DFT results

DFT-r2SCAN gives InAlBAs3 in P3m1 (P3m1 configuration, 50% heteroatomic pairs) an energy relative to the P3m1 order with 33% unlike pairs of -36.01 meV/atom.
OFR2 predicts that trigonal Pt$_3$SeS$_3$Te$_2$ in #156 (ordered, space group P3m1, 0% unlike pairs) (remark: doubtful: it includes the strain energy of another functional's geometry) has an energy relative to the P3m1 order with 33% unlike pairs of 5.970 meV/atom.